| Formula | Symmetry | System | Theory | Remark | Result |
|---|---|---|---|---|---|
| gas-phase dissociative electron attachment e⁻ + TeMeCl → TeCl⁻ + CH3 | - | - | r2SCAN-D4//ωB97X-D3(BJ) | not checked against measurements | thermochemical threshold at 0 K -0.20 eV |
| the gas-phase dissociative ionization e⁻ + CdMe → Cd + CH3⁺ + 2 e⁻ | - | - | r2SCAN-D4//ωB97X-D3(BJ) | not checked against measurements | thermochemical threshold at 0 K 10.58 eV |
| InGaZnO4 quenched into the amorphous state at 270 K ps⁻¹ | - | Ga atom (bonded to 4 O; 3.67 Å from the defect) at an O vacancy (charge 0; the missing O was bonded to 3 In and 1 Ga; nearest metals In at 1.5 Å, In at 2.1 Å, In at 2.4 Å, Ga at 2.8 Å and In at 3.7 Å) | HSE06 on r2SCAN geometries | such values missed their lab check; a learned potential made the glass | ⁷¹Ga quadrupole coupling constant (C_Q) -10.5 MHz |
| amorphous mixed oxide of indium, gallium and zinc in the atomic proportions 1:2:1 | - | O atom (neighbours Zn at 1.97 Å (which has 4 O), Ga at 1.99 Å (3 O), In at 2.11 Å (6 O), In at 2.43 Å (6 O); 3.01 Å from the defect) at an O vacancy (charge +1; the missing O was bonded to 3 Ga; nearest metals Ga at 1.7 Å, Ga at 2.7 Å, Ga at 3.2 Å, Zn at 3.3 Å and Zn at 3.4 Å) | HSE06 on r2SCAN geometries | not checked against measurements; a learned potential made the glass; this form is never the stable one in HSE06 | isotropic ¹⁷O hyperfine constant a_iso -95.0 MHz; smallest-magnitude principal component of the oxygen-17 hyperfine interaction -86.0 MHz; principal ¹⁷O HFCC (middle in magnitude) -86.0 MHz; principal ¹⁷O hyperfine coupling constant of largest magnitude -112 MHz |
| a-SiO2 with an OH site density of 4.1 sites/nm² | - | tetrakis(tert-butoxo)hafnium adsorbed on a full inhibitor layer of trimethoxy(propyl)silane (bound by Si(nPr)(OMe)3 + H* → SiC5H13O2* + CH4O; 2.8 per nm²), 10 Pa gas pressure, 1.45 nm² cell | transition-state theory on optB88-vdW//r2SCAN+rVV10 | not checked against measurements; one patch of a glass that a learned potential made; the slab has a lower form; with estimated vibrations | log10 θeq of the intact molecule at 250 °C, neglecting reactions -5.8 |
| bare W(110) | - | reaction MoCl5 → MoCl4* + Cl* at a full inhibitor layer of diethyl sulfide (bound by Et2S → C2H5S* + C2H5*; 2.7 per nm²), less one molecule per cell,, 1.48 nm² cell, gas at 10 Pa | transition-state theory on r2SCAN+rVV10 | not checked against measurements; no saddle was found; the inhibitors move aside, over an unknown barrier; the product can fall back, so it assumes a further step that takes 1 s; the products lie above the transition state; with estimated vibrations | base-10 logarithm of the per-site net rate in s⁻¹ at 250 °C, assuming no competing reactions -4.1; base-10 logarithm of the per-site net rate in s⁻¹ at 400 °C, assuming no competing reactions -3.2; base-10 logarithm of the per-site net rate in s⁻¹ at 550 °C, assuming no competing reactions -2.6 |
| a-Si3N4 with mixed NH2/NH termination (restructured, HCl uptake of 5.2 molecules nm⁻²) | - | removal of one surface atom as SiCl4(g), surface area of 1.16 nm² per cell | HSE06//r2SCAN+rVV10 | not checked against measurements; a rebuilt layer, which a real surface needn't reach; an upper bound; one patch of a glass that a learned potential made | lowest removal energy found among the sites, with any ligands supplied by the surface 3.58 eV |
| a-Ga-Zn-O (Ga:Zn = 2:1) containing an F_i defect | - | at a site where it rests at charge -1 as a fluoride ion, with F bonded to Ga at 1.87 Å, Fermi level at the conduction band minimum, against ½F2 | DFT-HSE06 | a learned potential made the glass; not checked against measurements; one site in one model | E_f (q = -1) -3.60 eV |
| LiRuIn2 | Fm-3m | - | r2SCAN + Boltzmann transport | this method missed its lab check | EMFP at 295 K (ρλ product / phonon-limited resistivity) 8.81 nm; current-weighted electron mean free path at 295 K 9.62 nm |
| H-capped silicon (100)-(2×1) surface, one H on each atom of the dimers | - | reaction Hf(MeCp)2Me2 → Hf(MeCp)2Me* + Me* (opening one of the surface's Si-Si bonds; Hf(MeCp)2Me2 = dimethylbis(methylcyclopentadienyl)hafnium), A = 1.18 nm² per cell | rev-vdW-DF2//r2SCAN+rVV10 | r2SCAN+rVV10 missed its lab check on barriers; a lower path may exist; a structure isn't fully relaxed; crowded by its periodic images | barrier height measured from the adsorbed state 1.69 eV; transition-state energy relative to the separated reactants 1.13 eV |
| a-HfO2 with an OH site density of 6.7 sites/nm² | - | reaction O-[C3H9Si]* + HfCl4 → O-HfCl3* + [C3H9Si]Cl at a full inhibitor layer of (dimethylamino)trimethylsilane (bound by SiMe3(NMe2) + H* → SiC3H9* + C2H7N; 2.5 per nm²), less one molecule per cell,, 10 Pa gas pressure, 1.19 nm² cell | transition-state theory on ωB97M-V//r2SCAN+rVV10 | not checked against measurements; one patch of a glass that a learned potential made; with estimated vibrations | base-10 logarithm of the per-site net rate in s⁻¹ at 150 °C, assuming no competing reactions -14.9; base-10 logarithm of the per-site net rate in s⁻¹ at 250 °C, assuming no competing reactions -9.6; base-10 logarithm of the per-site net rate in s⁻¹ at 350 °C, assuming no competing reactions -5.9 |
| isolated Mo atom adsorbed at the B-type ledge of Cu(111) (triangular microfacet geometry) | - | - | r2SCAN+rVV10 | the adatom is metastable, as it's lower once it enters or rearranges the surface | adatom energy at the step bottom relative to the terrace -0.810 eV |
| gas-phase DEA reaction SnF2Br2 + e⁻ → SnFBr2 + F⁻ | - | - | B2GP-PLYP-D3(BJ)//ωB97X-D3(BJ) | not checked against measurements | thermochemical threshold at 0 K 1.14 eV |
| H-terminated diamond(111) (one H per surface C atom) | - | band of the C-H stretch of CH bonded to three C (4 modes per cell) at the reacting site before the step C-H* + SiMe3(NMe2) → C-SiMe3* + HNMe2, in-plane cell area of 0.9 nm² | r2SCAN+rVV10 | - | mean internuclear distance r of the bonds taking part in the stretch 1.106 angstrom; axial component of the bond's Cartesian interatomic force constant 26.5 eV/Å² |
| GaN | - | substitutional boron on the gallium site (B_{Ga}), charge +1, spin 1/2, about C3v symmetry, nucleus: Ga with 4 N at 1.93 to 2.05 Å, 5.2 Å from the atom with the most spin, mean of 3 alike | r2SCAN on HSE06 geometries | - | nuclear quadrupole coupling constant (NQCC) of gallium-69 24.0 MHz; Voronoi spin population of the atom 0.001 electrons |
| Mo(110)-(2×1)-O (0.5 ML, threefold hollow sites) | - | reaction BuSH → SBu* + H* (by S-H scission, on the surface's metal atoms; BuSH = butanethiol), A = 1.12 nm² per cell | RPBE//r2SCAN+rVV10 | not checked against measurements | reaction energy to the adsorbed products relative to the separated reactants (annealed surface) -1.09 eV |